Calculated properties

| formula | system | method | result |
|---|---|---|---|
| m-ZrO2 | substitutional scandium impurity at the zirconium site paired with a substitutional silicon impurity at the zirconium site, charge -1, C1 symmetry | RPBE at r2SCAN's lattice | mean distance from Si to 3 O neighbours (for the defect's Si) 1.664 Å |
| C-type Y2O3 | substitutional nitrogen impurity at the oxygen site paired with a substitutional silicon impurity at the yttrium site, charge +4, C1 symmetry | PBEsol at r2SCAN's lattice | mean distance from Si to 3 O neighbours (for the defect's Si) 1.648 Å; mean distance from N to 2 O neighbours (for the defect's N) 1.461 Å |